Computed values

Crystal & System & Theory & Remark & Result \\
\hline
α-cristobalite SiO2(101) surface with 4.9 single silanol groups per nm² & Si atom (in C3H9O4Si; bonded to H and 2 O, and to O of the surface) of the adsorbed product of the step O-SiHMe(OEt)* + O3 → O-SiH(OEt)(OOOMe)* (earlier: SiHMe(OEt)2 binds at O-H and loses OEt as EtOH), coverage = 0.61/nm2 & r2SCAN+rVV10 & the product may have lower forms & bond length Si-H 1.47 Å; shortest bond length Si-O 1.63 Å; longest bond length Si-O 1.66 Å; bond length Si-O (to the surface) 1.61 Å; height above the adsorbate-free surface's top heavy atom 1.2 Å \\
fluorinated w-ZnO(10-10), 11.9 F nm⁻² & Si atom (in H2ISi; bonded to 2 H and I, and to F of the surface) of reacted SiH2I2 (split into FH2ISi (with F from the slab, with no bond to the surface) and I (on Zn)), coverage = 0.75/nm2 & r2SCAN+rVV10 & the surface is metastable, as it has a lower form; other products may be lower & bond length Si-H 1.47 Å; bond length Si-I 2.43 Å; bond length Si-F (to the surface) 1.63 Å; height above the adsorbate-free surface's top heavy atom 1.6 Å \\
anatase TiO2(101) fluorinated to 5.2 terminal and 5.2 bridging F per nm² & Si atom (in H2ISi; bonded to 2 H and I, and to F of the surface) of reacted SiH2I2 (split into FH2ISi (with F from the slab, with no bond to the surface) and I (on Ti)), coverage = 0.86/nm2 & r2SCAN+rVV10 & other products may be lower & bond length Si-H 1.47 Å; bond length Si-I 2.43 Å; bond length Si-F (to the surface) 1.59 Å; height above the adsorbate-free surface's top heavy atom 2.3 Å \\